First-principles data

Compound	Space group	System	Method	Remark	Result
ordered Zr$_{0.5}$Ti$_{0.5}$F$_2$	Pm, #6	-	PET-MAD-S 1.6+D3(BJ) (machine-learned potential)	-	maximum zone-centre phonon frequency ω$_{max}$ of the modelled cell 532.8 1/cm; mixing energy relative to TiF$_2$ and ZrF$_2$ in the R3m structure 20.98 meV/atom
CGa$_2$Mn$_2$Y	P4/mmm, #123	-3% uniaxial strain along [100], other dimensions held	HISS	-	theoretical band gap 0.00 eV
ordered WS$_{1.25}$Se$_{0.75}$	Pm, #6	-	rVV10	-	theoretical band gap 0.00 eV
GeHf$_2$Mg$_2$O$_8$	C2, #5	-	r2SCAN	-	softest optical mode frequency at q = 0 (negative if unstable) 94.48 1/cm; mean electronic dielectric constant ε$_∞$ 3.572; direction-averaged n(0) 1.890
Co4Ni5	I4/mmm	-	MACE-MPA-0 (machine-learned potential)	-	mean atomic volume 11.0 Å³ per atom
ordered Mg$_{0.5}$Zn$_{0.5}$O	P4/mmm, #123	+1% uniaxial strain along [110]	PBEsol+D3(BJ)	-	strain energy 0.873 meV/atom; longitudinal stress in uniaxial tension (+) or compression (−) 2.917 GPa
Mg2LaNbO6	R3	-	r2SCAN	-	softest optical mode frequency at q = 0 (negative if unstable) 113.0 1/cm; mean electronic dielectric constant ε$_∞$ 4.189; direction-averaged n(0) 2.047; extraordinary minus ordinary refractive index -0.094
F$_8$InPd$_2$	C2/m, #12	-	PBEsol	without LO-TO splitting	highest-frequency Γ mode without LO–TO splitting 584 1/cm